First-principles data

r²SCAN+rVV10 shifted to the HSE06 gap gives BaIn2Te2Se2 (space group Cccm) a refractive index at 589 nm (along a) of 3.02, a refractive index at 589 nm (along b) of 2.58 and a refractive index at 589 nm (along c) of 2.90.
r²SCAN+U shifted to the HSE06 gap gives Li2WSi2O7 (space group P-1) a refractive index at 589 nm (at 23° from b) of 1.78, a refractive index at 589 nm (at 55° from c) of 1.85 and a refractive index at 589 nm (at 41° from a) of 1.86.
r²SCAN+U shifted to the HSE06 gap gives NiGaBO4 (space group Cmcm) a refractive index at 589 nm (along a) of 1.88, a refractive index at 589 nm (along b) of 1.90 and a refractive index at 589 nm (along c) of 1.91.
r²SCAN shifted to the HSE06 gap predicts that YBiO2S (space group P21/m) has a refractive index at 589 nm (nearly perpendicular to the bc plane) of 2.48, a refractive index at 589 nm (along b) of 2.49 and a refractive index at 589 nm (at 9° from c) of 2.64.
r²SCAN+rVV10 shifted to the HSE06 gap predicts that Tl2ScGaCl6 (space group R-3) has a refractive index at 589 nm (across c) of 2.11 and a refractive index at 589 nm (along c) of 2.07.
r²SCAN+rVV10 shifted to the HSE06 gap gives Rb2Ag2SrCl6 (space group C2/m) a refractive index at 589 nm (at 3° from c) of 1.68, a refractive index at 589 nm (along b) of 1.69 and a refractive index at 589 nm (nearly perpendicular to the bc plane) of 1.74.
r²SCAN+U+rVV10 shifted to the HSE06 gap predicts that RbCaVBr6 (space group P312) has a refractive index at 589 nm (across c) of 1.82 and a refractive index at 589 nm (along c) of 1.80.
r²SCAN shifted to the HSE06 gap gives CaBi2O4 (space group Cm) a refractive index at 589 nm (along b) of 2.38, a refractive index at 589 nm (at 43° from c) of 2.40 and a refractive index at 589 nm (at 46° from a) of 2.45.
r²SCAN+rVV10 shifted to the HSE06 gap predicts that Rb3YPu2S6 (space group C2/m) has a refractive index at 589 nm (perpendicular to the ab plane) of 2.07, a refractive index at 589 nm (along a) of 2.27 and a refractive index at 589 nm (along b) of 2.29.
r²SCAN+rVV10 shifted to the HSE06 gap predicts that K2CeBr2Cl4 (space group C2/m) has a refractive index at 589 nm (along b) of 1.84, a refractive index at 589 nm (at 7° from c) of 1.85 and a refractive index at 589 nm (nearly perpendicular to the bc plane) of 1.94.
r²SCAN+rVV10 shifted to the HSE06 gap gives C18H12O6Si (space group P-1) a refractive index at 589 nm (at 55° from c) of 1.69, a refractive index at 589 nm (at 11° from b) of 1.88 and a refractive index at 589 nm (at 36° from c) of 2.01.
r²SCAN shifted to the HSE06 gap gives RbIrF6 (space group P-1) a refractive index at 589 nm (along a) of 0.59, a refractive index at 589 nm (at 45° from c) of 1.58 and a refractive index at 589 nm (at 37° from b) of 1.68.